Calculated properties

TiN/o-Hf0.5Zr0.5O2/TiN stack in short circuit ((001)-oriented Pca2_1 film, Ti-terminated (111) electrodes), 8 cation planes thick, ordered alloy, rock-salt TiN strained to fit the film, abrupt single-domain model, polarization counted from cubic fluorite, with 1 O removed for each outermost cation at its top interface, at the top electrode by PBEsol with a finer k-mesh on r2SCAN+rVV10 geometries (remark: the same calculation in r2SCAN+rVV10 missed its lab check; a band edge is near the Fermi level in r2SCAN+rVV10, so carriers may spill into the film; electrons in the film probably pin an interface's barrier; includes any change in the interface's bonding) → electron barrier change ΔΦn upon polarization switching (away from the electrode minus toward it) 0.79 eV
a shorted capacitor of polar (Pca21) Hf0.5Zr0.5O2 (001) between W(110) electrodes, 8 cation planes thick, ordered alloy, bcc W strained to fit the film, abrupt single-domain model, polarization counted from cubic fluorite, with Al in place of all the outermost cations and 1/2 O removed for each outermost cation at its top interface, at the bottom electrode by LDA on r2SCAN+rVV10 geometries (remark: the same calculation in r2SCAN+rVV10 missed its lab check; includes any change in the interface's bonding) → electron barrier change ΔΦn upon polarization switching (away from the electrode minus toward it) -0.48 eV
shorted MIM capacitor with a wurtzite AlN(0001) dielectric and Cr(111) electrodes, single-domain film of 8 cation layers, sharp interfaces, bcc Cr electrodes strained to the film lattice by PBEsol on r2SCAN+rVV10 geometries (remark: the same calculation in r2SCAN+rVV10 missed its lab check; an electrode reconstructed; includes any change in the interface's bonding) → electron barrier change ΔΦn upon polarization switching (away from the electrode minus toward it) -0.40 eV
a shorted capacitor of polar (Pca21) Hf0.5Zr0.5O2 (001) between Si-ended CoSi2(001) electrodes, 8 cation planes thick, ordered alloy, fluorite-type CoSi2 strained to fit the film, abrupt single-domain model, polarization counted from cubic fluorite, with 1 O removed for each outermost cation at its top interface, at the bottom electrode by RPBE on r2SCAN+rVV10 geometries (remark: the same calculation in r2SCAN+rVV10 missed its lab check; the electrode is strained by up to 5.1%; electrons in the film probably pin an interface's barrier; includes any change in the interface's bonding) → electron barrier change ΔΦn upon polarization switching (away from the electrode minus toward it) -0.31 eV